{"compound": "Ag2ZnCdInGa", "space_group": "Pm", "system": "2 + 2 superlattice", "method": "r2SCAN", "cell angle beta (conventional cell) [deg]": 101.2}